With r²SCAN on r²SCAN+rVV10 geometries, we obtain for a C atom (in C9H17N2Zr; bonded to 3 H and N; one of 3 alike) of the adsorbed product of the step O-H* + ZrCp(NMe2)3 → O-Zr(C5H5)(NMe2)2* + HNMe2 on hydroxylated m-HfO2(001) at a bridging OH coverage of 7.6 nm⁻² (at a coverage of 0.95/nm²) (remark: the product may have lower forms) a Bader effective charge of carbon in the ground state of 0.38 e, an atoms-in-molecules (AIM) charge on C with the core vacancy present and its charge counted of -0.79 e, a screening electrons gained by the adsorbate with the core hole (Bader count, which overstates charge transfer) of 0.16 and a spread of initial-state C 1s binding-energy shifts over like sites (maximum minus minimum) of 0.14 eV.
Calculations on solute W atoms in cubic ScAl in Pm-3m, No. 221 (Δμ_i ≤ 0 and vacancy E_f ≥ 0 as the only bounds on the rich limits, no limits from other compounds) with PBEsol on r²SCAN geometries (remark: the same calculation in r2SCAN missed its lab check; this route is in doubt) yield an equilibrium activation energy Q for diffusion via Sc vacancies in the Sc-rich limit, measured from its lowest-energy site of 5.19 eV, an equilibrium E_a for Al-vacancy-assisted diffusion from the ground-state site, Sc-rich of 3.56 eV, an equilibrium E_a for Sc-vacancy-assisted diffusion from the ground-state site, Al-rich of 2.39 eV and an equilibrium activation energy Q for diffusion via Al vacancies in the Al-rich limit, measured from its lowest-energy site of 4.50 eV.
Calculations on a Ga atom (bonded to 4 O; 3.72 Å from the defect) at an O vacancy holding one H (charge +1; as H on metal; the missing O was bonded to 3 In and 1 Ga; nearest metals Ga at 1.8 Å, In at 2.2 Å, In at 2.3 Å, In at 2.8 Å and Ga at 3.4 Å) in amorphous In-Ga oxide (In:Ga = 3:1) with LAK on r²SCAN geometries (remark: such values missed their lab check; a learned potential made the glass; the sign means little, as η is near 1) yield a quadrupole interaction constant C_Q of the ⁷¹Ga nucleus of 19.5 MHz.
Calculations on antipolar orthorhombic (Pbca) HfO2 with La on 3.12% of the cation sites, Y on 3.12% of the cation sites and compensating vacancies on 1.56% of the O sites (stress-free, one quasi-random Hf30LaYO63 cell) with r2SCAN meta-GGA (remark: not checked against measurements) yield an E − E_Pca2_1 of -14.5 meV per formula unit.
Calculations on the reaction of HfFI3 with HF to form HfF2I2 and HI in the gas phase with ωB97M-V//ωB97X-D3(BJ) yield an Eckart tunneling correction factor for the highest transition state at 100 °C of 1.1, an Eckart tunneling correction factor for the highest transition state at 200 °C of 1.1, an Eckart tunneling correction factor for the highest transition state at 300 °C of 1 and an Eckart tunneling correction factor for the highest transition state at 400 °C of 1.
Calculations on SiCl-precovered (5.4 nm⁻²), Si-terminated CoSi2(111) with adsorbed OH (slab cell with a surface area of 1.12 nm²) with RPBE//rev-vdW-DF2 (remark: the same calculation in rev-vdW-DF2 missed its lab check on clean surfaces) yield a ΔΔE_ads vs. clean surface (positive = weaker binding) of 0.01 eV.
Calculations on the bond-breaking step that turns adsorbed HfNI3 into adsorbed HfNI2 plus iodine adatom on Hf/N-terminated HfN(100) with r²SCAN+rVV10//rev-vdW-DF2 (remark: the same calculation in rev-vdW-DF2 missed its lab check; the saddle has no imaginary mode on a rigid slab) yield an E_TS − E_IS, with the adsorbed reactant as initial state of 0.36 eV.
Calculations on the C_N-Mg_Si complex in β-Si3N4 in P63/m, No. 176 (charge 0, spin 1/2, on the N site with 3 Si at a mean 1.73 Å, about C1 symmetry, nucleus: Si with 4 N at 1.71 to 1.89 Å, 2.68 Å from the atom with the most spin) with r²SCAN on HSE06 geometries (remark: the isotropic part lacks core polarization) yield a ²⁹Si isotropic hyperfine coupling constant of -18.9 MHz and a ²⁹Si dipolar hyperfine coupling T (A∥ = a_iso + 2T) of -2.11 MHz.
With optB88-vdW//rev-vdW-DF2, we obtain for the reaction Zr(CH3NCH2)(N(CH3)2)2(Cp)* → Zr(N(CH3)2)2(Cp)* + CH3NCH2* on Al-terminated D023-ZrAl3(110) (remark: this method puts whole depositions too far uphill) a ΔE_r (each adsorbed species calculated separately) of -0.47 eV.
Calculations on Fe_i in Ge (at the measured lattice, charge +1, spin 3/2, about C3v symmetry, nucleus: Fe with 10 Ge at 2.52 to 2.92 Å, part of the defect and with the most spin) with HSE06 hybrid DFT yield a Voronoi spin population of the atom of 2.870 electrons, a PAW-sphere s spin population of the atom of 0.019 electrons, a p-orbital spin population in the atom's PAW sphere of 0.016 electrons and a d-projected spin magnetization within the atom's PAW sphere of 2.769 electrons.
Calculations on CH2C(CH2)NCHC* → CH2C(CH2)N* + CHC* on Si-terminated NiSi2(111) with 15.6 preadsorbed Si atoms/nm² (slab cell with a surface area of 1.15 nm²) with harmonic transition-state theory on optB88-vdW//rev-vdW-DF2 (remark: the same calculation in rev-vdW-DF2 missed its lab check on clean surfaces' barriers; the surface itself rearranges; the barrier may be too high, as the path starts above the reactants' lowest state) yield a log10 of the forward rate constant in s⁻¹ at 200 °C of 1.1, a log10 of the forward rate constant in s⁻¹ at 300 °C of 3.3 and a log10 of the forward rate constant in s⁻¹ at 400 °C of 4.9.
With DFT (PBEsol), we obtain for diffusion of the pair of substitutional S and a vacancy on Sc sites in bulk L12 Al3Sc (remark: not checked against measurements; a path might leave an antisite behind; may depend on the cell's width) a diffusion barrier of 2.90 eV.
With RPBE//rev-vdW-DF2, we obtain for the splitting of surface-bound Ta(HF)(NH) into surface-bound Ta(NH) and HF on the nitrogen-terminated (10-11) face of the epsilon phase of TaN (remark: freeing the products takes more than this barrier; a reactant or product has no intact minimum; further bonds break past the saddle; the top lies below the separated reactants or products) an E_TS − E_IS, with the adsorbed reactant as initial state of -0.03 eV.
With r2SCAN meta-GGA, we obtain for R3m InGaZnO4 with Hf substituted for 4% of the Zn atoms (4.9×10²⁰ cm⁻³) (Ga and Zn on separate crystal planes, periodically arranged neutral dopants, cell fixed to the undoped r2SCAN one, spin-orbit interaction omitted) (remark: not checked against measurements) an E_F − E_C of 1.122 eV.
Calculations on a suspended (101)-oriented film, 1.19 nm in thickness, of tetragonal MoSi2 in I4/mmm, No. 139 (12 atomic planes, both sides ending in Si 0.99 Å above the adjacent Mo plane as cut, ordered H overlayer adsorbed on the upper side at 7.4 atoms nm⁻², current in the [010] direction at 300 K) with PBEsol on rescaled r²SCAN geometries (remark: not checked against measurements) yield a ballistic conductance per unit width for a Fermi level shift of -0.2 eV of 6.49 G₀/nm, a ballistic conductance per unit width for a Fermi level shift of -0.1 eV of 5.88 G₀/nm, a ballistic conductance per unit width for a Fermi level shift of +0.1 eV of 4.61 G₀/nm and a ballistic conductance per unit width for a Fermi level shift of +0.2 eV of 4.39 G₀/nm.
Calculations on the Zn_Si-Ni_i complex in Si (charge 0, spin 1, about C3v symmetry, nucleus: Si with 4 Si at 2.36 to 2.37 Å, 2.97 Å from the atom with the most spin, mean of 3 alike) with r²SCAN on HSE06 geometries (remark: the ground state is unsure; the isotropic part lacks core polarization) yield a ²⁹Si isotropic hyperfine coupling constant of -10.2 MHz and a ²⁹Si dipolar hyperfine coupling T (A∥ = a_iso + 2T) of -0.66 MHz.